DFT results

crystal  symmetry  system  experimental value  functional  result
AlAuOSe  Cmme  -  -  r²SCAN  theoretical density 8.307 g/cc; average nearest-neighbor distance 2.276 Å; lattice parameter a 5.147 Å; b-axis lattice constant 5.229 Å; c lattice constant 9.475 Å; avg. NN distance at the Al site (4 neighbors) 1.990 Å
BiSc3Se6  Pm  -  -  r2SCAN+D3(BJ)  theoretical density 5.374 g/cc; average nearest-neighbor distance 2.679 Å; lattice parameter a 6.833 Å; b-axis lattice constant 3.904 Å; c lattice constant 9.760 Å; cell angle beta (conventional cell) 103.9 degrees
HgAlSF  P3m1  -  -  HSE06+D3  theoretical density 4.741 g/cc; average nearest-neighbor distance 2.268 Å; lattice parameter a 3.588 Å; c lattice constant 8.752 Å; mean radius of the first coordination shell around the fluorine site 1.643 Å
TiVCu2Ge4  P4mm  -  -  GGA-PBEsol  theoretical density 7.591 g/cc; average nearest-neighbor distance 2.522 Å; lattice parameter a 3.616 Å; c lattice constant 8.641 Å; avg. NN distance at the Ti site (12 neighbors) 2.777 Å
ScInSb2Se2Te4  Pm  -  -  r2SCAN+D3(BJ)  theoretical density 5.999 g/cc; average nearest-neighbor distance 2.850 Å; lattice parameter a 7.220 Å; b-axis lattice constant 4.121 Å; c lattice constant 10.22 Å; cell angle beta (conventional cell) 102.8 degrees
Pt2CuAl  P4mm  -  -  r²SCAN  theoretical density 14.07 g/cc; average nearest-neighbor distance 2.549 Å; lattice parameter a 3.229 Å; c lattice constant 5.441 Å; avg. NN distance at the Pt site (13 neighbors) 2.831 Å
ordered CuTi2Sb0.5P2.5  Fmm2  -  -  r²SCAN  theoretical density 5.370 g/cc; average nearest-neighbor distance 2.505 Å; lattice parameter a 6.908 Å; b-axis lattice constant 6.908 Å; c lattice constant 15.43 Å; mean bond length at the Sb site for 5-fold coordination 2.665 Å
C7Si9  R3m  -  -  r²SCAN  theoretical density 3.143 g/cc; average nearest-neighbor distance 1.902 Å; lattice parameter a 2.828 Å; c lattice constant 77.11 Å; avg. NN distance at the C site (4 neighbors) 1.734 Å
rutile HfO2  P42/mnm  -  HfO2 (phase not stated): density 10.2 g/cm³  r²SCAN  theoretical density 9.397 g/cc; average nearest-neighbor distance 2.079 Å; lattice parameter a 4.817 Å; c lattice constant 3.206 Å; mean bond length at the Hf site for 6-fold coordination 2.080 Å
MgAl  Cmcm  -  -  GGA-PBEsol  theoretical density 2.209 g/cc; average nearest-neighbor distance 2.842 Å; lattice parameter a 2.968 Å; b-axis lattice constant 11.05 Å; c lattice constant 4.704 Å; avg. NN distance at the Al site (11 neighbors) 2.948 Å
Ca3Fe2O5  Immm  -  -  r²SCAN  theoretical density 4.190 g/cc; average nearest-neighbor distance 2.063 Å; lattice parameter a 3.246 Å; b-axis lattice constant 3.826 Å; avg. NN distance at the Fe site (4 neighbors) 1.932 Å
Y3Sc3AuSi2  P-62m  -  -  GGA-PBEsol  theoretical density 5.404 g/cc; average nearest-neighbor distance 2.882 Å; lattice parameter a 7.429 Å; c lattice constant 4.209 Å; avg. NN distance at the Au site (9 neighbors) 2.907 Å
ordered Cs0.25Rb0.75AsH  P1  -  -  HSE  theoretical density 3.439 g/cc; average nearest-neighbor distance 2.024 Å; lattice parameter a 6.704 Å; b-axis lattice constant 7.407 Å; c lattice constant 7.426 Å; mean bond length at the Cs site for 3-fold coordination 3.056 Å
NaIn2Cl3  C2/m  -  -  r²SCAN  theoretical density 3.475 g/cc; average nearest-neighbor distance 2.893 Å; mean bond length at the Cl site for 6-fold coordination 3.086 Å
SrEuIr4Ge4  Cmmm  -  -  GGA-PBEsol  theoretical density 11.85 g/cc; average nearest-neighbor distance 2.608 Å; lattice parameter a 5.882 Å; b-axis lattice constant 10.52 Å; c lattice constant 5.883 Å; mean bond length at the Eu site for 16-fold coordination 3.289 Å
InGa3N2As2  R3m  -  -  r²SCAN  theoretical density 5.832 g/cc; average nearest-neighbor distance 2.168 Å; lattice parameter a 3.639 Å; c lattice constant 37.38 Å; avg. NN distance at the N site (4 neighbors) 2.135 Å
Sn4PbSe5  I4/m  -  -  GGA-PBEsol  theoretical density 6.686 g/cc; average nearest-neighbor distance 2.962 Å; lattice parameter a 9.457 Å; c lattice constant 5.982 Å; avg. NN distance at the Pb site (5 neighbors) 3.019 Å
ScNiGe  P-62m  -  -  r²SCAN  theoretical density 6.380 g/cc; average nearest-neighbor distance 2.560 Å; lattice parameter a 6.358 Å; c lattice constant 3.931 Å; avg. NN distance at the Ni site (12 neighbors) 2.769 Å
CdLa3Y2  P4/mmm  -  -  GGA-PBEsol  theoretical density 6.174 g/cc; average nearest-neighbor distance 3.439 Å; lattice parameter a 3.675 Å; c lattice constant 14.07 Å; avg. NN distance at the Cd site (12 neighbors) 3.444 Å
SrSiO3  Pm-3m  -1.6% uniaxial strain along [110]  unstrained SrSiO3 (monoclinic, C2/c): density 3.65 g/cm³  r²SCAN  theoretical density 5.586 g/cc; average nearest-neighbor distance 1.968 Å; minimum first-shell distance around Sr 2.548 Å; longest Sr–X distance (X = first-shell neighbor) 2.589 Å; average transverse strain 0.334 %
ordered Mg0.5Cd0.25Zn0.25S  P3m1  -  -  r²SCAN  theoretical density 3.262 g/cc; average nearest-neighbor distance 2.420 Å; lattice parameter a 3.998 Å; c lattice constant 13.04 Å; avg. NN distance at the S site (4 neighbors) 2.449 Å
WO2  Fm-3m  +0.5% biaxial strain in the (001) plane  unstrained WO2 (monoclinic, P21/c): density 10.8 g/cm³ (298 K)  r²SCAN  theoretical density 12.16 g/cc; average nearest-neighbor distance 2.124 Å; minimum first-shell distance around W 2.124 Å; longest W–X distance (X = first-shell neighbor) 2.124 Å; lattice strain Δd/d0 of the (001) planes -0.963 %
Cs2BaCaZnSe4  Cm  -  -  r²SCAN  theoretical density 4.151 g/cc; average nearest-neighbor distance 2.912 Å; lattice parameter a 17.82 Å; b-axis lattice constant 4.545 Å; c lattice constant 8.636 Å; cell angle beta (conventional cell) 109.4 degrees
TaV5Pd4  Cmmm  -  -  r²SCAN  theoretical density 9.916 g/cc; average nearest-neighbor distance 2.594 Å; lattice parameter a 4.332 Å; b-axis lattice constant 15.37 Å; c lattice constant 4.333 Å; mean bond length at the Ta site for 14-fold coordination 2.807 Å